Simulation summary

crystal; symmetry; system; method; largest local magnetic moment (spin contribution) [Bohr magnetons]
KNaPuCl6; Cm; +2% biaxial strain in the (001) plane; r2SCAN meta-GGA; 4.330